Calculations on the (11-20) surface of ScAlN2 (P3m1) (10.0 Å film) with PBEsol yield an electron affinity of 2.1 eV.